DFT results

At the r2SCAN+D3(BJ) level, PdBaGe(001) [P213, no. 198] (13.5-Å-thick slab) shows an electronic density of states near the Fermi level (within about 0.2 eV) of 0.485 states/eV per atom.
According to r2SCAN, the (100) surface of ScNbO4 [C2/m] (12.3 Å film) has an E_vac − E_VBM of 7.84 eV.
According to r2SCAN, Al5TaTi4(101) [P4/mmm, no. 123] (8.3-Å-thick slab) has a surface energy σ of 2.21 J m-2.
At the r2SCAN level, neutral interstitial In in AlGa3In3Sb7 [P1, no. 1] (simulation box of 28 atoms) shows a computed largest spacing between adjacent energy levels near the Fermi level of 0.539 eV and a computed energy gap between occupied and unoccupied states of 0.000 eV.